Si(110) with adsorbed H covering the rest of the surface, band of the antisymmetric deformation of SiH3 bonded to Ge (mixed with the antisymmetric deformation of SiH3 bonded to Si; 2 modes per cell) at the reacting site after the step Si2H6(g) → SiH3* + SiH3* (at two bonded surface atoms (bare Si and bare Ge)), 1.3 nm² cell | PBEsol (remark: the product may have lower forms) | harmonic freq. (intensity-weighted avg.): 886 cm⁻¹
OH-terminated α-cristobalite SiO$_{2}$(101) with 4.9 single Si-OH groups per nm², band of the antisymmetric C-H stretch of CH3 bonded to C (2 modes per cell) at the reacting site after the step O-H* + Hf(MeCp)2Me(OMe) → O-Hf(MeCp)Me(OMe)* + MeCpH, 1.6 nm² cell | r2SCAN+rVV10 (remark: such values missed their lab check in r2SCAN+rVV10; the product may have lower forms) | harmonic freq. (intensity-weighted avg.): 3090 cm⁻¹ | Morse-estimated fundamental ν$_{01}$: 2960 cm⁻¹ | harmonic wavenumber ν̃ of the deuterated analogue (D instead of H): 2288 cm⁻¹
β-Si3N4(0001) with 6.0 NH2 and 6.0 NH per nm², band of the symmetric N-H stretch of weakly hydrogen-bonded NH2 bonded to Hf and Si (one mode per cell) at the reacting site before the step N-HfCl3* + N2H4 → N-HfCl2(NHNH2)* + HCl (earlier: HfCl4 binds at N-H and loses Cl as HCl), 1.5 nm² cell | r2SCAN+rVV10 (remark: such values missed their lab check in r2SCAN+rVV10) | harmonic wavenumber: 3458 cm⁻¹ | harmonic wavenumber ν̃ of the deuterated analogue (D instead of H): 2501 cm⁻¹
cubic Y$_{2}$O$_{3}$, $\mathrm{H_{i}}$–$\mathrm{H_{i}}$ complex, charge 0, C1 symmetry, local vibrational mode: the 2nd highest of 6 | PBEsol at r2SCAN's lattice (remark: the structure may be metastable in r2SCAN) | harmonic wavenumber: 1179 cm⁻¹
wurtzite GaN (P63mc), Li on Ga's site next to Mn on Ga's site, charge -2, Cs symmetry, local vibrational mode: the 2nd highest of 8, in a phonon gap | r2SCAN (remark: its lab check passed, but had no case like this) | harmonic wavenumber: 523 cm⁻¹
aminated monoclinic HfO$_{2}$(001) with 3.8 bridging NH$_{2}$ and 3.8 bridging OH per square nanometre, band of the bend of NH bonded to two Hf and Mo (the lower in wavenumber of 2 such; one mode per cell) at the reacting site after the step N-H* + MoO2Cl2 → N-MoO2Cl* + HCl, 1.1 nm² cell | rev-vdW-DF2 (remark: such values missed their lab check in r2SCAN+rVV10; the product may have lower forms) | harmonic wavenumber: 694 cm⁻¹
bare Mo(110), band of the bend of CH bonded to two C and Mo (mixed with the bend of CH bonded to two C and two Mo; the 3rd highest in wavenumber of 6 such; 2 modes per cell) at the reacting site after the step aniline → NHPh* + H* (aniline dissociates at a bond to H), 1.1 nm² cell | r2SCAN+rVV10 (remark: such values missed their lab check in r2SCAN+rVV10; the product may have lower forms) | harmonic freq. (intensity-weighted avg.): 1088 cm⁻¹ | harmonic wavenumber ν̃ of the deuterated analogue (D instead of H): 795 cm⁻¹
amorphous InGaZnO4 with 6.9 OH per nm², band of the rock of CH2 bonded to C and Zn (mixed with the rock of CH3 bonded to C; one mode per cell) at the reacting site before the step O-H* + O-ZnEt* → (O)2Zn* + C2H6 (earlier: ZnEt2 binds at O-H and loses Et as C2H6), 1.2 nm² cell | rev-vdW-DF2 (remark: such values missed their lab check in r2SCAN+rVV10; one small patch, and a learned potential made the glass) | harmonic wavenumber: 621 cm⁻¹